Calculated properties

1. rhombohedral BiMn2SbO6 (R3, rhombohedral), AFM stacking of FM (0001) layers: PBEsol highest spin moment of any atom 4.043 Bohr magnetons, energy referenced to the solution from a ferromagnetic initial guess 77.69 meV per Mn atom
2. HfZr3S2Se6 (Pm), +1.5% uniaxial strain along [010]: GFN1-xTB (tight binding) (remark: doubtful: it relaxed to a cell whose proportions differ from the given one's by over 8%) strain-induced change in total energy 1.146 meV/atom, uniaxial stress (tension positive) 1.002 GPa
3. monoclinic HgZnGaSb2 (P2/m, monoclinic): PBEsol DOS within ~0.2 eV of EF 0.423 states/eV per atom
4. rock salt NaF (Fm-3m, cubic), under biaxial strain of +1.5% in the (111) plane: GW (G₀W₀@PBE) computed direct band gap 10.45 eV; vs measured: unstrained NaF (Fm-3m): band gap = 11.0 eV
5. rhombohedral Nb3Mo3CoAg (R3, rhombohedral), under biaxial strain of +1.5% in the (0001) plane, other dimensions fixed: PBE computed energy band gap 0.0 eV
6. SnGeBi4Te8, two-dimensional crystal, biaxially strained in plane by +3.6%: r²SCAN ionization energy 5.4 eV
7. monoclinic Cs2LiGaH4F2 (C2/m, monoclinic), uniaxial [001] strain of +2%, laterally clamped: PBEsol electron band mass 0.60 m_e
8. rhombohedral GaAl3O6 (R3, rhombohedral), +3% uniaxial strain parallel to [0001]: PET-OMAD-S (machine-learned potential) mean atomic volume 9 Å³/atom